Formula	Case	Theory	Remark	Result
H₂ on Ir(111) in the presence of preadsorbed acac (1.9 ligands/nm²)	1.61 nm² cell, acac: acetylacetonate	optB88-vdW//rev-vdW-DF2	the same calculation in rev-vdW-DF2 missed its lab check on clean surfaces; an adsorbed state may be short-lived	ΔE_ads (negative for stable adsorption) -0.12 eV
a rearranged form of fluorinated β-Ga2O3(010), with terminal F and bridging F, after replacing 2.2 O per nm² by 2 F each	1.37 nm² cell	r2SCAN+rVV10	a rebuilt layer, which a real surface needn't reach	initial mean Bader charge of surface Ga later bonded to 1 added F 2.05 e; post-modification mean Bader charge of surface Ga bound to 1 added F 2.08 e; average intact back-bond distance to F and O prior to modification, for surface Ga subsequently coordinated by 1 added F 1.944 Å; mean interatomic distance along the retained back-bonds between surface Ga bound to 1 newly introduced F and its F and O neighbours, following modification 1.941 Å
vacuum-separated ZrO₂ (001) slab containing 6 cation planes and constructed from the non-centrosymmetric orthorhombic structure (space group Pca2_1)	c polar, 53 Å² 1×2 cell, 2 × (OH⁻ on the P+ surface, H⁺ on the P− surface), 2 Al replacing Zr in the outermost cation layer at P+, 1 oxygen vacancy per cell	r2SCAN+rVV10	this method missed its lab check; includes a lasting rearrangement of the host; the doped film is only metastable with the dopants in the middle	dopant site energy relative to the mid-film position (negative = more stable) -0.758 eV per Al
amorphous InGaZnO4 of low density (4.75 g/cm³)	Ga atom (neighbours O at 1.81, 1.83, 1.94 and 1.97 Å; nearest metal Zn at 2.87 Å), defect-free, quenched sample 7	HSE06 ΔSCF on r2SCAN geometries	not checked against measurements; a learned potential made the glass	core-electron binding energy shift ΔCEBE of Ga 2p from the Ga mean in the defect-free film 0.35 eV